Formula & Symmetry & Case & Theory & Remark & Result \\
\hline
IrSiTe & P21/c & (001) surface, 14.5 Å film & WC & - & work function Φ 4.63 eV \\
Zr2Ge & #140 & (101) facet, 10.4 Å thick & PET-MAD-S 1.6 (machine-learned potential) & - & γ_surf 1.82 J m-2 \\
Bi3Sb3Se4S2Te3 & #1 & - & rev-vdW-DF2 & - & conduction-band effective mass 0.13 m_0 \\
Zr5ScNbRh5 & P1 & close pair & r2SCAN+SOC & doubtful: it includes the strain energy of another functional's geometry & pair binding energy (negative = bound) -0.119 eV \\
Sn3Ge3Se5Te & #156 & neutral selenium self-interstitial (Se_{i}), 36-atom supercell, referenced to the pure elements & BLYP & doubtful: it includes the strain energy of another functional's geometry & E_f 3.78 eV \\
MoTiSe4 & #12 & 2D slab, 1-layer-thick film & rVV10 & - & mean density of states in a window of roughly ±0.2 eV centred on EF 0.636 states/eV per atom \\
Ir4FeRu & #47 & (110) facet, 6.5 Å thick & DFT-HSE06 & - & computed band gap 0.00 eV \\
MoTiGe4 & #22 & - & DFT-PBEsol & - & mean density of states in a window of roughly ±0.2 eV centred on EF 0.509 states/eV per atom \\
Ir2SrGe2 & #139 & - & r2SCAN+SOC & - & ΔEf -0.70 eV per atom \\
SnRuMg2 & #194 & neutral tin-on-magnesium antisite (Sn_{Mg}), 32-atom supercell, referenced to the pure elements & DFT-r2SCAN & - & E_f -0.22 eV \\
Al2RuTi & #216 & neutral titanium-on-ruthenium antisite (Ti_{Ru}), 32 atoms per supercell & DFT-r2SCAN & doubtful: the moment doesn't fit the electron count, so bands are partly filled on this k-mesh & net μ_spin per cell 3.694 μ_B; maximum spin magnetic moment on a single atom 1.314 μ_B \\
ZrYN2 & #166 & - & DFT (LDA) & doubtful: it includes the strain energy of another functional's geometry & ΔEf -2.40 eV per atom \\
Zn5YMg7 & #5 & - & DFT-PBEsol & - & mean density of states in a window of roughly ±0.4 eV centred on EF 0.332 states/eV per atom \\
Ni2Ti4O & #227 & platinum substituting for nickel (Pt_{Ni}), 1/8 substitution & DFT-r2SCAN & - & substitution energy -1.19 eV \\
InHBr & #12 & (110) facet, 12.7 Å thick & DFT-PBEsol & doubtful: the cells may differ in a second way, such as a distortion that only some of them made, so their differences needn't come from the stated change & computed smallest direct gap 2.337 eV \\
CoPd2K2S4 & #69 & (110) facet, 7.9 Å thick & DFT-HSE06 & - & maximum spin magnetic moment on a single atom 1.966 μ_B \\